First-principles data

r2SCAN+rVV10//rev-vdW-DF2 gives the C(CHCH3)CHCHCHCH ring adsorbed on Al/Ni-terminated NiAl(110) (remark: the same calculation in rev-vdW-DF2 missed its lab check on binding energies) an adsorption Gibbs free energy ΔG_ads(T, p) at T = 200 °C and p = 10 Pa, harmonic approximation of -0.21 eV, an adsorption Gibbs free energy ΔG_ads(T, p) at T = 300 °C and p = 10 Pa, harmonic approximation of 0.09 eV and an adsorption Gibbs free energy ΔG_ads(T, p) at T = 400 °C and p = 10 Pa, harmonic approximation of 0.38 eV.
DLPNO-CCSD(T)/CBS//B3LYP-D4 plus ωB97M-V/SMD solvation predicts that the aqueous cleavage of the Si-B bond of Si(OH)3-BH3⁻ (a cluster model of boron-doped silicon) by HF2⁻ (direct mechanism with no adduct intermediate, 3 additional explicit waters, etchant concentration 1 mol/L) (remark: this method missed its lab check; continuum solvation is poor at so high a charge) has a ΔG(separated reactants → reactant complex) at 25 °C of 24.3 kJ mol⁻¹, a Gibbs energy at 25 °C of the hydrogen-transfer transition state TS1 with respect to the infinitely separated reactants of 110.9 kJ mol⁻¹, a G_rel (intermediate, scissile bond intact, 25 °C, zero at separated reactants) of 43.4 kJ mol⁻¹, a Gibbs energy of the second transition state relative to the separated reactants (Si-F forms and Si-B breaks, 25 °C) of 78.0 kJ/mol and a ΔG(separated reactants → product complex) at 25 °C of -97.5 kJ mol⁻¹.
r2SCAN-D4//ωB97X-D3(BJ) predicts that dissociative electron attachment to gas-phase CrOF yielding CrO⁻ + F (remark: not checked against measurements; a ground state's spin is unsure) has a thermodynamic energy threshold E_thr at 0 K of 4.42 eV.
DD-r2SCAN predicts that Al on Si's site next to interstitial Na in diamond cubic Si [Fd-3m] (in its lowest form at each charge) has a V_rel (q = 0) of 18.9 Å^3, a rate of change of formation energy with (001) in-plane biaxial tensile strain at charge 0 of -147 meV/%, a lowest slope of formation energy vs. tensile strain among defect orientations, uniaxial stress along [110], charge 0 of -73 meV/% and a strain derivative of the defect formation energy for uniaxial stress along [110] (tensile strain positive), charge state 0, maximum over defect orientations of -65 meV/%.
r²SCAN predicts that an In atom (neighbours O at 2.09, 2.14, 2.18, 2.26 and 2.31 Å; nearest metal Ga at 3.18 Å; 2.24 Å from the defect) at an O vacancy (charge +1; the missing O was bonded to 2 In and 1 Ga; nearest metals Ga at 1.8 Å, In at 2.2 Å, In at 2.6 Å, In at 3.2 Å and In at 3.4 Å) in amorphous indium gallium oxide with an atomic In:Ga ratio of 2:1 (remark: a learned potential made the glass; it may ionize in a larger cell; this form is never the stable one in HSE06) has a s-projected atomic spin population (PAW sphere) of 0.026 electrons, an on-site p spin magnetisation within the PAW radius of 0.019 electrons and a spin-up minus spin-down d occupation in the atom's PAW sphere of 0.008 electrons.
PBE0-D3(BJ) predicts that the gas-phase reaction Si(SH)4 → Si(SH)3 + SH (remark: not checked against measurements) has a bond-breaking enthalpy at 298 K of 353.0 kJ mol⁻¹ and a reaction entropy at 298 K and 1 bar of 164 J/(mol K).
HSE06 on r2SCAN geometries predicts that an O atom (bonded to 1 In, 1 Ga and 1 Zn; to 2 In and 1 Ga without the defect; 2.85 Å from the defect) at interstitial H (charge -1; as a hydroxyl; nearest metals Zn at 2.6 Å, In at 2.7 Å, In at 2.7 Å, Ga at 3.0 Å and Ga at 3.3 Å) in low-density non-crystalline InGaZnO4 (mass density 5.24 g/cm³) (remark: such values missed their lab check; a learned potential made the glass; metals trap two of the electrons, and in HSE06 such forms are almost never as stable as charge +1; includes a lasting rearrangement of the glass; the sign means little, as η is near 1) has a ¹⁷O quadrupole coupling constant (C_Q) of 4.23 MHz.
RPBE ΔSCF on r2SCAN+rVV10 geometries gives a surface Si atom (bonded to 4 Ni and Si, and to Cl of the adsorbate; level with the adsorbate-free surface's top heavy atom; one of 2 alike) beside intact adsorbed TiCl4 on pristine (010) facet of Pnma NiSi (smallest lattice constant b) (0.89 nm⁻² coverage) (remark: its lab check passed, but had no case like this; the thin slab distorts; the surface is metastable, as it has a lower form; may be in another magnetic state; at best metastable, as a reacted form is lower) a Si 2p3/2 BE (vs. E_F, one-point calibration to experiment) of 99.93 eV and a Si 2p3/2 chemical shift referenced to the substrate's own Si 2p3/2 line of 0.25 eV.
transition-state theory on optB88-vdW//r2SCAN+rVV10 gives HfI4 adsorbed on TiN (100), bare (in-plane cell area 1.16 nm², pressure of the gas 10 Pa) (remark: not checked against measurements) a log10 θ_eq of the intact molecule at 250 °C, neglecting reactions of 0.0.
r2SCAN ΔSCF gives a Si atom (bonded to 2 O at 1.62 to 1.76 Å and 2 W at 2.36 to 2.85 Å; 1.9 Å into the amorphous SiO2 from the electrode's outer plane) in a stack of amorphous SiO2 between W(110) electrodes with 1.8 more O per nm² (remark: atoms' shifts narrowly missed their lab check; one small model of the interface; the stack has a lower, rebuilt form; the oxide's binding energies are probably too high) a Si 2p BE (vs. E_F, calibrated to one measured line) of 100.76 eV.
TASK predicts that Pd5AgP [P4/mmm] (remark: not checked against measurements) has a resistivity–mean free path product for transport along a, constant-λ approximation of 13.5 ×10⁻¹⁶ Ω m², a ρλ along the c axis at constant λ of 12.8 ×10⁻¹⁶ Ω m² and a direction-averaged ρ₀λ product (constant mean free path approximation) of 13.3 ×10⁻¹⁶ Ω m².
rev-vdW-DF2//r2SCAN+rVV10 predicts that the reaction [C3H8N]* + HfCl4 → Cl* + [C3H8N]HfCl3* at a full inhibitor layer of trimethylamine (bound by NMe3 → C3H8N* + ½ H2; 3.4 per nm²) on clean (110) surface of tungsten (in-plane cell area 1.48 nm²) (remark: not checked against measurements; a product has no bond to the surface, and might desorb) has a reaction energy to the adsorbed products, relative to the separated reactants of -0.55 eV.